Simulation summary

amorphous InGaZnO_x (In/Ga/Zn molar ratio 1/3/2), Zn atom (bonded to 4 O at 1.87 to 2.10 Å), pristine structure from quench run 6 by LAK on r2SCAN geometries (remark: such values missed their lab check; a learned potential made the glass) -> quadrupole coupling C_Q of ⁶⁷Zn -26.5 MHz